Calculated properties

1. orthorhombic titanium monosilicide [Pnma], S interstitial (Sᵢ), lowest-energy site, S coordinated by 4 Ti and 4 Si, relative to gas-phase S₂: PBEsol on rescaled r²SCAN geometries (remark: not checked against measurements) solution energy E_sol excluding zero-point energy 1.77 eV, ZPE-corrected solution energy (ZPE from r2SCAN) 1.81 eV
2. tetragonal titanium trialuminide [I4/mmm], Ti-site Bi (BiTi): optB86b-vdW on r²SCAN geometries (remark: not checked against measurements) solution energy of Bi relative to bulk Bi and bulk Ti 3.87 eV
3. trigonal ditungsten carbide [P3̄1m], W-site Sn (SnW): PBEsol on r²SCAN geometries (remark: not checked against measurements) solution energy of Sn relative to bulk Sn and bulk W 3.37 eV
4. trigonal ditantalum nitride [P3̄1m], N-site Ir (IrN), most stable of the symmetry-inequivalent sites, chemical-potential limits from the pure elements or the onset of spontaneous vacancies, other compounds neglected: optB86b-vdW on r²SCAN geometries (remark: not checked against measurements) dissolution energy of Ir from bulk Ir (Ta-rich) 4.14 eV, dissolution energy of Ir from bulk Ir (N-rich) 7.24 eV